Simulation summary

Sc3CrO6 (space group R-3) by r2SCAN+U -> EFG V_zz (Sc) -3.13 ×10²¹ V/m², scandium electric field gradient (EFG) asymmetry parameter 0.55, magnitude of e²qQ/h at the Sc site 16.6 MHz, highest-frequency Sc NQR line 3.45 MHz
Co3RhPt4 (space group No. 51) by DFT (r2SCAN) -> EFG V_zz (Rh) -4.05 ×10²¹ V/m², rhodium electric field gradient (EFG) asymmetry parameter 0.43
(H3O)VF6 (space group P-1) by r2SCAN+rVV10 -> EFG V_zz (V) -0.33 ×10²¹ V/m², vanadium electric field gradient (EFG) asymmetry parameter 0.29, magnitude of e²qQ/h at the V site 0.413 MHz, highest-frequency V NQR line 0.088 MHz, EFG V_zz (O) -15.0 ×10²¹ V/m², oxygen electric field gradient (EFG) asymmetry parameter 0.03
GdCd4O(BO3)3 (space group Cm) by DFT (r2SCAN) -> EFG V_zz (Gd) -16.6 ×10²¹ V/m², gadolinium electric field gradient (EFG) asymmetry parameter 0.87, magnitude of e²qQ/h at the Gd site 509 MHz, highest-frequency Gd NQR line 285 MHz
Ni5RhGe2 (space group No. 55) by DFT (r2SCAN) -> EFG V_zz (Rh) -9.63 ×10²¹ V/m², rhodium electric field gradient (EFG) asymmetry parameter 0.24, EFG V_zz (Ge) 2.65 ×10²¹ V/m², germanium electric field gradient (EFG) asymmetry parameter 0.37, magnitude of e²qQ/h at the Ge site 12.6 MHz, highest-frequency Ge NQR line 2.07 MHz
Ba2I3Br (space group No. 12) by r2SCAN+rVV10 -> EFG V_zz (Br) -1.13 ×10²¹ V/m², bromine electric field gradient (EFG) asymmetry parameter 0.99, magnitude of e²qQ/h at the Br site 8.42 MHz, highest-frequency Br NQR line 4.85 MHz
MgAu8Sn2 (space group No. 71) by DFT (r2SCAN) -> EFG V_zz (Mg) 0.25 ×10²¹ V/m², magnesium electric field gradient (EFG) asymmetry parameter 0.86, magnitude of e²qQ/h at the Mg site 1.18 MHz, highest-frequency Mg NQR line 0.320 MHz, EFG V_zz (Sn) -3.63 ×10²¹ V/m², tin electric field gradient (EFG) asymmetry parameter 0.49
Ti2Pt3Ga (space group No. 10) by DFT (r2SCAN) -> EFG V_zz (Ti) 1.41 ×10²¹ V/m², titanium electric field gradient (EFG) asymmetry parameter 0.34, magnitude of e²qQ/h at the Ti site 8.44 MHz, highest-frequency Ti NQR line 1.79 MHz, EFG V_zz (Ga) -5.13 ×10²¹ V/m², gallium electric field gradient (EFG) asymmetry parameter 0.46
Cs2PdAt6 (space group Fm-3m) by r2SCAN+rVV10 -> EFG V_zz (Cs) 0.00 ×10²¹ V/m², EFG V_zz (Pd) 0.00 ×10²¹ V/m², EFG V_zz (At) 156 ×10²¹ V/m², astatine electric field gradient (EFG) asymmetry parameter 0.00
LiTl2CuTe2 (space group No. 72) by r2SCAN+rVV10 -> EFG V_zz (Li) 0.044 ×10²¹ V/m², lithium electric field gradient (EFG) asymmetry parameter 0.14, magnitude of e²qQ/h at the Li site 0.042 MHz, highest-frequency Li NQR line 0.021 MHz, EFG V_zz (Tl) 3.61 ×10²¹ V/m², thallium electric field gradient (EFG) asymmetry parameter 0.72
C16H14MnN3O4 (space group No. 2) by r2SCAN+rVV10 -> EFG V_zz (Mn) 4.03 ×10²¹ V/m², manganese electric field gradient (EFG) asymmetry parameter 0.25, magnitude of e²qQ/h at the Mn site 32.2 MHz, highest-frequency Mn NQR line 9.53 MHz
Sr2AgSn5 (space group No. 107) by DFT (r2SCAN) -> EFG V_zz (Sr) 0.40 ×10²¹ V/m², strontium electric field gradient (EFG) asymmetry parameter 0.05, magnitude of e²qQ/h at the Sr site 2.99 MHz, highest-frequency Sr NQR line 0.497 MHz, EFG V_zz (Ag) 9.80 ×10²¹ V/m², silver electric field gradient (EFG) asymmetry parameter 0.00